Calculated properties

Task: estimate the PBEsol on HSE06 geometries result for Os on Si's site in 4H-SiC [P63mc] (4H polytype, charge +1, spin 1/2, on the quasi-cubic site of Si, about Cs symmetry, nucleus: Si with 4 C at 1.88 to 1.90 Å, 3.15 Å from the atom with the most spin) (remark: the isotropic part lacks core polarization).
Answer: isotropic ²⁹Si hyperfine coupling a 3.20 MHz and axial ²⁹Si hyperfine coupling b (A∥ = a + 2b) -0.27 MHz